Formula & Symmetry & Case & Theory & Remark & Result \\
\hline
Cu$_{3}$Ni$_{3}$Sn$_{2}$ & Pmmm & - & DFT (r2SCAN) & - & electronic DOS in a window of about ±0.4 eV centered on the Fermi energy 0.491 states/eV per atom \\
NbRh & P4/mmm & Cu substituting for Rh, 1 in 16 & DFT-PBEsol & - & electronic DOS in a window of about ±0.4 eV centered on the Fermi energy 0.846 states/eV per atom \\
ordered Mg$_{0.25}$Zn$_{0.75}$Pd & P4/mmm & - & DFT (r2SCAN) & - & electronic DOS in a window of about ±0.4 eV centered on the Fermi energy 0.236 states/eV per atom \\
As$_{3}$SiTi$_{2}$ & P$\bar{4}$m2 & neutral V$_{\mathrm{As}}$ (8-fold site), 48-atom cell & optB86b-vdW & - & electronic DOS in a window of about ±0.4 eV centered on the Fermi energy 0.375 states/eV per atom \\
Ba$_{2}$F$_{5}$ & Ibam & - & hybrid DFT (HSE06) & - & electronic DOS in a window of about ±0.4 eV centered on the Fermi energy 0.292 states/eV per atom; Hill shear modulus 26.05 GPa; E$_{VRH}$ 67.80 GPa; ν$_{VRH}$ 0.302 \\
CaNi4Sn2 & I4/mcm & Ga substituting for Sn, 1 in 8 & AM05 & - & electronic DOS in a window of about ±0.4 eV centered on the Fermi energy 0.731 states/eV per atom \\
La2Au3AgAl4 & C222 & - & r2SCAN+SOC & - & electronic DOS in a window of about ±0.4 eV centered on the Fermi energy 0.493 states/eV per atom \\
Al$_{6}$CoNi & P$\bar{6}$m2 & Pt$_{\mathrm{Ni}}$, 1 in 4 & DFT (r2SCAN) & - & electronic DOS in a window of about ±0.4 eV centered on the Fermi energy 0.305 states/eV per atom \\
Al$_{5}$CdCoNi$_{2}$Pt$_{3}$ & C2/m & close pair & DFT (r2SCAN) & not the ground state & electronic DOS in a window of about ±0.4 eV centered on the Fermi energy 0.323 states/eV per atom; degree of spin polarisation around E$_{F}$ -4.75 %; net spin magnetization integrated over the cell 3.285 μ_B; maximum spin magnetic moment on a single atom 1.569 μ_B; E(pair) − E(isolated defects) -0.205 eV \\
O$_{9}$ScSr$_{3}$Ta$_{2}$ & P$\bar{3}$m1 & neutral Sc$_{\mathrm{Sr}}$ (site 1 of 2), 30-atom cell & BEEF-vdW & - & electronic DOS in a window of about ±0.4 eV centered on the Fermi energy 0.347 states/eV per atom \\
Al$_{3}$Pd$_{4}$Y & R$\bar{3}$m & - & HISS & - & electronic DOS in a window of about ±0.4 eV centered on the Fermi energy 0.325 states/eV per atom \\
BaCo$_{2}$Si$_{2}$ & I4/mmm & Ni$_{\mathrm{Si}}$, 1 in 10 & SOGGA & doubtful: this method may have relaxed the cell to another structure than the given one & electronic DOS in a window of about ±0.4 eV centered on the Fermi energy 0.685 states/eV per atom \\
TiAuAl2 & P4/mmm & - & DFT-PBEsol & - & electronic DOS in a window of about ±0.4 eV centered on the Fermi energy 0.483 states/eV per atom \\
AuCu$_{14}$Zn & Amm2 & neutral N$_{\mathrm{i}}$, 48-atom cell & r2SCAN+SOC & - & electronic DOS in a window of about ±0.4 eV centered on the Fermi energy 0.282 states/eV per atom \\
orthorhombic Al$_{6}$Mn & - & - & rMS-RPBEl & - & electronic DOS in a window of about ±0.4 eV centered on the Fermi energy 0.313 states/eV per atom \\
Pd$_{7}$Pt$_{5}$ & Cm & neutral V$_{\mathrm{Pt}}$ (site 1 of 5), 36-atom cell & DFT-PBEsol & - & electronic DOS in a window of about ±0.4 eV centered on the Fermi energy 1.551 states/eV per atom \\
Al$_{4}$Ni$_{2}$TiZn & C2/m & Mn$_{\mathrm{Ti}}$, 1 in 4 & DFT-PBEsol & - & electronic DOS in a window of about ±0.4 eV centered on the Fermi energy 0.412 states/eV per atom; degree of spin polarisation around E$_{F}$ 6.13 %; net spin magnetization integrated over the cell 1.393 μ_B; maximum spin magnetic moment on a single atom 2.155 μ_B \\
AsMg$_{2}$Ni$_{3}$ & R$\bar{3}$m & Zn$_{\mathrm{Ni}}$, 1 in 12 & DFT (r2SCAN) & - & electronic DOS in a window of about ±0.4 eV centered on the Fermi energy 0.470 states/eV per atom \\
CCrN$_{4}$Ti$_{4}$ & R3m & - & DFT-PBEsol & - & electronic DOS in a window of about ±0.4 eV centered on the Fermi energy 0.397 states/eV per atom; degree of spin polarisation around E$_{F}$ 5.79 %; maximum spin magnetic moment on a single atom 1.997 μ_B \\
D019 MoCo3 & P63/mmc & Ni substituting for Mo, 1 in 6 & DFT (r2SCAN) & doubtful & electronic DOS in a window of about ±0.4 eV centered on the Fermi energy 0.836 states/eV per atom; degree of spin polarisation around E$_{F}$ -25.81 %; net spin magnetization integrated over the cell 15.72 μ_B; maximum spin magnetic moment on a single atom 1.235 μ_B \\
Cu$_{3}$F$_{8}$Zn & Cm & Sb$_{\mathrm{Cu}}$ (site 2 of 3), 1 in 9 & DFT-PBEsol & - & electronic DOS in a window of about ±0.4 eV centered on the Fermi energy 0.287 states/eV per atom; maximum spin magnetic moment on a single atom 0.717 μ_B \\
Al$_{3}$Ca$_{2}$Pt$_{4}$Si & P$\bar{4}$m2 & Ga$_{\mathrm{Al}}$ (5-fold site), 1 in 12 & r2SCAN+D3(BJ)-ATM & - & electronic DOS in a window of about ±0.4 eV centered on the Fermi energy 0.440 states/eV per atom \\
AlTi$_{2}$ & I4/mmm & neutral H$_{\mathrm{i}}$, 27-atom cell & vdW-DF3-opt2 & - & electronic DOS in a window of about ±0.4 eV centered on the Fermi energy 0.900 states/eV per atom \\
MoS$_{2}$Se$_{2}$V & P$\bar{6}$m2 & Sb$_{\mathrm{Mo}}$, 1 in 4 & rVV10 & - & electronic DOS in a window of about ±0.4 eV centered on the Fermi energy 0.557 states/eV per atom; degree of spin polarisation around E$_{F}$ -19.72 %; maximum spin magnetic moment on a single atom 0.741 μ_B \\
Hf6GeAs2 & P31m & neutral O interstitial, 27-atom cell & mBEEF & - & electronic DOS in a window of about ±0.4 eV centered on the Fermi energy 0.448 states/eV per atom \\
As$_{2}$Cu$_{6}$PS$_{7}$ & P1 & close pair & hybrid DFT (HSE06) & doubtful: the run may have ended in a false, metastable or unconverged electronic or spin state & electronic DOS in a window of about ±0.4 eV centered on the Fermi energy 0.170 states/eV per atom \\
Al$_{5}$CoNb & P4/mmm & neutral V$_{\mathrm{Nb}}$, 28-atom cell & DFT-PBEsol & - & electronic DOS in a window of about ±0.4 eV centered on the Fermi energy 0.406 states/eV per atom \\
Au$_{3}$CuPd$_{2}$ & C2/m & - & DFT-PBEsol & - & electronic DOS in a window of about ±0.4 eV centered on the Fermi energy 0.464 states/eV per atom \\
Al$_{4}$CuTi$_{5}$ & P4/mmm & neutral V$_{\mathrm{Al}}$ (site 1 of 2), 40-atom cell & r2SCAN+rVV10 & - & electronic DOS in a window of about ±0.4 eV centered on the Fermi energy 0.852 states/eV per atom \\
Mo7Ni & Im-3m & neutral Mo vacancy (next to 8 Mo), 32-atom cell & TM & doubtful: the average over energy may be far from the value at the Fermi level itself, and can even change the other way & electronic DOS in a window of about ±0.4 eV centered on the Fermi energy 0.954 states/eV per atom \\
AgAl$_{7}$Pt$_{5}$Ru$_{2}$ & Cm & neutral V$_{\mathrm{Pt}}$ (site 5 of 5), 45-atom cell & DFT-PBEsol & - & electronic DOS in a window of about ±0.4 eV centered on the Fermi energy 0.553 states/eV per atom \\
L12 Fe$_{3}$Ga & - & Pt$_{\mathrm{Fe}}$, 4.17% Pt & DFT (r2SCAN) & - & electronic DOS in a window of about ±0.4 eV centered on the Fermi energy 0.455 states/eV per atom; degree of spin polarisation around E$_{F}$ -39.58 %; net spin magnetization integrated over the cell 56.66 μ_B; maximum spin magnetic moment on a single atom 2.676 μ_B \\